Calculated properties

We ran r2SCAN on clinopyroxene ZnSiO3 (space group C2/c) and found that its r²SCAN-calculated energy gap at 300 K is 3.46 eV.

When As1 Ge1 P1 Zn1 (space group I2_12_12_1, No. 24) is calculated with r2SCAN, the r²SCAN-calculated energy gap at 300 K is 1.07 eV.

We ran r2SCAN on the silver scandium selenide AgScSe2 (space group P2_12_12_1, No. 19) and found that its r²SCAN-calculated energy gap at 300 K is 0.98 eV.

We ran r2SCAN on chalcopyrite CuBSe2 and found that its r²SCAN-calculated energy gap at 300 K is 1.61 eV.

We ran r2SCAN on the calcium molybdenum oxide Ca3MoO6 (space group R-3, No. 148) and found that its r²SCAN-calculated energy gap at 300 K is 2.17 eV.

We ran r2SCAN on the strontium zinc oxide SrZn2O3 (space group Immm, No. 71) and found that its r²SCAN-calculated energy gap at 300 K is 1.47 eV.

We ran r2SCAN on HfAuIn (space group F-43m) and found that its r²SCAN-calculated energy gap at 300 K is 0.44 eV.

When MgZn7O8 (space group Cm) is calculated with r2SCAN, the r²SCAN-calculated energy gap at 300 K is 1.23 eV.